At the r²SCAN+rVV10 level, AgHg₂InSe₄ (I-4, no. 82) shows a ρ of 6.90 g cm⁻³, a decomposition energy ΔE_d (compound minus competing phases) of 15 meV per atom and an energy of cohesion of 2.62 eV per atom.
According to r²SCAN+rVV10, Ba₂SnS₄ (P2₁/c, no. 14) has a ρ of 4.31 g cm⁻³, a decomposition energy ΔE_d (compound minus competing phases) of -4 meV per atom and an energy of cohesion of 4.57 eV per atom. As measured, it has a density of 4.24 g/cm³ (α, monoclinic, calculated from lattice parameters, X-ray).
At the r²SCAN+D4 level, ZrTaS₄ (P2/m, no. 10) shows a ρ of 5.21 g cm⁻³, a decomposition energy ΔE_d (compound minus competing phases) of 43 meV per atom and a total density of states (TDOS) at E_F of 0.36 per eV per atom.
At the r²SCAN+rVV10 level, Mg₂MnWO₆ (R3, no. 146) shows a ρ of 5.96 g cm⁻³, a decomposition energy ΔE_d (compound minus competing phases) of 17 meV per atom and an energy of cohesion of 5.86 eV per atom.
According to DFT-r2SCAN, V4C3 (R-3m) has a ρ of 5.85 g cm⁻³, an energy of cohesion of 6.51 eV per atom and a total density of states (TDOS) at E_F of 0.422 per eV per atom.
According to r²SCAN+rVV10, GdSbI₆ (C2, no. 5) has a ρ of 5.08 g cm⁻³, a decomposition energy ΔE_d (compound minus competing phases) of 4 meV per atom and an energy of cohesion of 2.95 eV per atom.
At the DFT-r2SCAN level, Ta2NbPt3 (Pmma) shows a ρ of 17.82 g cm⁻³, a decomposition energy ΔE_d (compound minus competing phases) of 4 meV per atom, an energy of cohesion of 7.26 eV per atom and a total density of states (TDOS) at E_F of 0.47 per eV per atom.
According to DFT-r2SCAN, Ir7MoN16 (P1) has a ρ of 12.45 g cm⁻³, a decomposition energy ΔE_d (compound minus competing phases) of 361 meV per atom and an energy of cohesion of 5.20 eV per atom.